ωB97M-V//r²SCAN+rVV10 gives the reaction O-H* + Si(OEt)4 → O-Si(OEt)3* + EtOH (first ligand exchange) on amorphous SiO2 with 4.1 OH groups per square nanometer (1.45 nm² slab cell) (remark: r2SCAN+rVV10 missed its lab check on barriers; one patch of a glass that a learned potential made) an activation barrier relative to the adsorbed state of 1.47 eV, a transition state energy with respect to the isolated reactants of -0.08 eV and a reverse reaction barrier relative to the adsorbed product state of 1.45 eV.
DFT-r2SCAN predicts that interstitial H in anatase TiO2 [I41/amd] (charge +1, Cs symmetry, local vibrational mode: the highest of 2, mainly a stretch of O-H) has a harmonic frequency shift on replacing the defect's hydrogen with deuterium of -974.9 1/cm, a harmonic frequency ratio r = ω(H)/ω(D) for deuterium substitution of the defect's hydrogen of 1.375 and a ¹⁶O → ¹⁸O isotope shift of the harmonic frequency for an O atom 0.98 Å from the defect H atom of -11.2 1/cm.
r²SCAN+rVV10 predicts that the reaction Ni(CH3COO)* + Cl* → Ni vacancy + NiCl(CH3COO)(g) at a top Ni atom (originally bonded to 5 Cl) on NiCl2(10-14) (1.44 nm² cell) (remark: not checked against measurements) has an E_des(etch product) of 3.31 eV.
RPBE on r²SCAN+rVV10 geometries predicts that a capacitor at V = 0 (film: wurtzite Al0.75Sc0.25N (0001), both electrodes: TaN (111) with Ta termination) (film thickness 8 cation planes, less abundant cation ordered in zigzag chains, rock-salt-structured TaN strained in-plane to match the film, atomically sharp interfaces, single-domain state) (remark: not checked against measurements; an electrode reconstructed) has an out-of-plane internal field E_int in the film (positive if parallel to the polarization) of 1.3 MV/cm.
r²SCAN+rVV10//rev-vdW-DF2 gives Ru(EtCp)(dmpd) adsorbed on Ru(10-15) precovered with 11.8 H per nm² (1.69 nm² cell, dmpd: 2,4-dimethylpentadienyl) (remark: the same calculation in rev-vdW-DF2 missed its lab check on clean surfaces) an E_ads (negative if bound) of -3.30 eV and a change in adsorption energy relative to the clean surface (positive = weaker binding) of 1.40 eV.
PBEsol on r²SCAN+rVV10 geometries gives the 180° domain wall on (100) in tetragonal Pb0.833Ca0.167TiO3 (one random arrangement of 180 sites) (remark: not checked against measurements) an E_DW of 220 mJ/m² and a mean barrier for uniform one-step translation of the domain wall without kinks or nuclei of 175 mJ/m².
ωB97M-V//ωB97X-D3(BJ) predicts that the gas-phase dissociation SnF3I → SnF3 + I (remark: not checked against measurements) has a bond cleavage energy at 0 K of 2.38 eV.
harmonic transition-state theory on r²SCAN+rVV10//rev-vdW-DF2 gives BO* dissociation to B* and O* on γ-TiAl(110) with Al termination (remark: the same calculation in rev-vdW-DF2 missed its lab check on barriers; the slab's lower magnetic state isn't used) a log10 of the forward rate coefficient in s⁻¹ at 200 °C of 2.5, a log10 of the forward rate coefficient in s⁻¹ at 300 °C of 4.2, a log10 of the forward rate coefficient in s⁻¹ at 400 °C of 5.5 and a log10(k_rev/s⁻¹) at 300 °C, per site at unit coverages of 1.5.
r²SCAN+rVV10 gives an isolated slab with 8 metal-atom layers built from bulk P42/nmc ZrO2 in the (100) orientation ((a, b, c) = (3.6, 3.6, 5.2) Å for indexing, bare slab in a (2 × 1) simulation cell) (remark: not checked against measurements; the film left that phase as it relaxed, and what it became depends on the search) a mean Bader charge of the cations in cation layer 1, counted inward from the surface and averaged over the two faces of 2.61 e, a mean Bader charge of the cations in cation layer 2, counted inward from the surface and averaged over the two faces of 2.64 e, a mean Bader charge of the cations in cation layer 3, counted inward from the surface and averaged over the two faces of 2.66 e and a mean Bader charge of the cations in cation layer 4, counted inward from the surface and averaged over the two faces of 2.67 e.
DFT-r2SCAN predicts that a Ga atom (bonded to 4 O; 3.28 Å from the defect) at an O vacancy holding two H (charge +2; as one H on metal and a hydroxyl; the missing O was bonded to 1 In, 2 Ga and 1 Zn; nearest metals Zn at 1.8 Å, In at 2.0 Å, Ga at 2.4 Å, Ga at 2.8 Å and Ga at 3.2 Å) in amorphous 1:2:1 indium-gallium-zinc oxide (remark: such values missed their lab check; a learned potential made the glass; includes a lasting rearrangement of the glass) has a NQCC C_Q for Ga-71 of 38.7 MHz and a quadrupolar asymmetry parameter η_Q of 0.18.
DFT-PBEsol predicts that the band of the scissor of NH2 bonded to Hf and Si (one mode per cell) at the reacting site after the step N-H* + HfCl4 → N-HfCl3* + HCl on NH2/H-terminated Si(100)-(2×1) (one of each per dimer, all NH2 on the same side of the dimer row) (lateral cell size 1.2 nm²) (remark: not checked against measurements; the product may have lower forms; rough, from few k-points) has an IR intensity per cell summed over both in-plane directions of 70 km/mol.
HSE06+D3(BJ)//r²SCAN+rVV10 gives a 2-atom Ni cluster on hydroxylated α-Al2O3(0001), with 15.3 bridging OH per nm² (lowest form found, unreacted with the surface) (remark: the same calculation in r2SCAN+rVV10 missed its lab check) a −E_form per atom of the adsorbed cluster, relative to isolated adatoms (positive = stable) of 0.65 eV, a reaction energy for cluster(N) → cluster(N−1) + isolated adatom, all adsorbed of 1.30 eV and a binding energy per atom relative to free atoms (positive = bound) of 1.67 eV.
PBEsol + non-self-consistent spin-orbit coupling on rescaled r²SCAN geometries predicts that a free-standing 0.47 nm diameter [010] nanowire of RhSi [Pnma] (4 atoms per repeat, as Rh2Si2, 300 K, current along the wire) (remark: not checked against measurements; very sensitive to the Fermi level) has a conductance in the ballistic limit (Fermi energy shifted by -0.2 eV) of 1.00 G₀, a conductance in the ballistic limit (Fermi energy shifted by -0.1 eV) of 1.06 G₀, a conductance in the ballistic limit (Fermi energy shifted by +0.1 eV) of 3.48 G₀ and a conductance in the ballistic limit (Fermi energy shifted by +0.2 eV) of 3.36 G₀.
LAK + Landauer transport predicts that the bcc Mo Σ9 (221)[1-10] symmetrical tilt grain boundary containing Cl (sitting substitutionally on Mo positions, solute excess counted as 3.36 solute atoms per nm²) (remark: the same calculation in r2SCAN missed its lab check on pure metals' clean boundaries; may not be converged) has a solute-induced increase in specific grain boundary resistance of 0.537 fΩ m², a resistance–area product (RA) of 1.48 fΩ m², an average electron reflection coefficient of 63.0 % and a Landauer conductance per unit area of 0.4254 ×10¹⁵ S/m².
HSE06 on r²SCAN+rVV10 geometries gives polar o-ZrO2 (Pca21) with 12.5% La on the cation sublattice, 3.12% compensating vacancies on the O sublattice and sequential dopant filling of neighboring cation planes normal to the a axis (mechanically free Zr28La4O62 cell, single-domain switching by way of Pbcm, oxygen traversing the cation layers) (remark: not checked against measurements; a more distorted form of the stress-free polar phase is lower; includes an atom's hop to another site) a barrier height for polarization switching of 192.1 meV per formula unit.
r²SCAN+rVV10 predicts that the reaction Hf* + F* + SiBr4(g) → HfBr* + SiFBr3(g) at a top Hf atom (originally bonded to already come out onto the surface, 6.3 Å from its site, and has 6 F) on fluorinated monoclinic HfO2(-111), with 18.3 F per nm² (in a rebuilt form of the surface, 1.31 nm² cell) (remark: not checked against measurements; the surface has many rebuilt forms, and lower ones may exist; the surface is metastable, as it has a lower form) has a reaction energy for uptake of the ligand of -0.54 eV.
DFT-r2SCAN gives an O atom (bonded to 1 In, 1 Ga and 1 Zn; 2.46 Å from the defect) at an O vacancy holding two H (charge +2; as one H on metal and a hydroxyl; the missing O was bonded to 3 In and 1 Zn; nearest metals Zn at 1.8 Å, In at 2.1 Å, In at 2.4 Å, In at 2.4 Å and Ga at 3.8 Å) in amorphous In-Ga-Zn oxide (In:Ga:Zn = 2:1:1) (remark: such values missed their lab check; a learned potential made the glass) a ¹⁷O quadrupole coupling constant (C_Q) of 5.18 MHz and a quadrupolar asymmetry parameter η_Q of 0.19.
PBE0-D3(BJ) predicts that the gas-phase reaction Ga(MeCp) → Ga + MeCp (remark: not checked against measurements) has a bond dissociation enthalpy (BDE) at 298 K of 335.7 kJ mol⁻¹ and an entropy of reaction at 298 K and 1 bar of 139 J/(mol K).
harmonic transition-state theory on optB88-vdW//rev-vdW-DF2 predicts that SiClI* dissociation to SiI* + Cl* on Si-terminated PtSi(011) (cell axes ordered b < a < c) (remark: the same calculation in rev-vdW-DF2 missed its lab check on barriers) has a log10 of the forward rate coefficient in s⁻¹ at 200 °C of 8.3, a log10 of the forward rate coefficient in s⁻¹ at 300 °C of 9.1, a log10 of the forward rate coefficient in s⁻¹ at 400 °C of 9.6 and a log10(k_rev/s⁻¹) at 300 °C, per site at unit coverages of 5.0.
DFT-r2SCAN predicts that an O atom (bonded to 2 In and 2 Zn; 3.02 Å from the defect) at an O vacancy holding one H (charge +1; as H on metal; the missing O was bonded to 2 In and 1 Zn; nearest metals In at 2.0 Å, In at 2.1 Å, Zn at 2.2 Å, Zn at 3.1 Å and Ga at 3.2 Å) in reduced-density amorphous InGaZnO4 (ρ = 5.24 g cm⁻³) (remark: such values missed their lab check; a learned potential made the glass; the sign means little, as η is near 1) has a ¹⁷O quadrupole coupling constant (C_Q) of -3.98 MHz and a quadrupolar asymmetry parameter η_Q of 0.91.
HISS gives one added water molecule (whole or as two hydroxyls) in amorphous In-Zn oxide (In:Zn = 1:2) (at a site beside a void where it rests at charge 0 as two hydroxyls, with O bonded to Zn at 2.07 Å, Zn at 2.09 Å, In at 2.19 Å, and O bonded to Zn at 2.17 Å, In at 2.20 Å, Zn at 2.21 Å) (remark: a learned potential made the glass; not checked against measurements, and a related check on crystals missed; one site in one model) a relative energy of the two-OH form (intact molecule taken as zero) of -0.71 eV.
HISS predicts that a peroxide O-O bond arising from self-trapping of holes (net charge +2) in amorphous In-Ga-Zn-O with [In]:[Ga]:[Zn] = 5:1:6 (on atoms within a few Å of an O site at the top of the valence band, originally bonded to Ga at 1.90 Å, Zn at 1.95 Å, Zn at 2.07 Å, In at 2.33 Å, Fermi level at the conduction band minimum, against the perfect film) (remark: a learned potential made the glass; not checked against measurements, and a related check on crystals missed; one site in one model) has a formation energy of the defect in the +2 charge state of 3.46 eV.
B2GP-PLYP-D3(BJ)//ωB97X-D3(BJ) predicts that the gas-phase dissociative electron attachment e⁻ + GeHMeCl2 → GeMeCl2⁻ + H (remark: not checked against measurements) has a thermodynamic threshold energy at 0 K of 0.51 eV.
HSE06 on r²SCAN geometries gives SiGe (F-43m) at a substitutional C doping level of 7.3×10²⁰ cm⁻³ (Si-site dopant fraction x = 3.12%) (long-range-ordered alloy, regularly spaced neutral dopants, constrained to the pristine r2SCAN cell, no SO coupling) (remark: not checked against measurements) a conduction band velocity normalized to the undoped band's at the level one electron per dopant would reach (corrected for the dopant array's band folding) of 0.92, a retained spectral weight (unfolded conduction band, at the level for 1 electron/dopant) of 74 %, a contribution of carbon orbitals to the conduction band at the hypothetical Fermi surface for one electron per dopant of 4.8 % and a site-projected conduction-band weight (replaced atom, before doping, at the level reached with one electron per dopant) of 1.5 %.